A neutral vacancy on the carbon sublattice (site 2 of 2) in 4H-SiC (32-atom simulation cell) was studied in DFT-PBE, where its calculated largest energy gap near the Fermi level equals 0.632 eV and its calculated ε(lowest unoccupied) − ε(highest occupied) equals 0.000 eV. When undoped SiC (4H, P63mc) is measured, the band gap is 3.25 eV (indirect).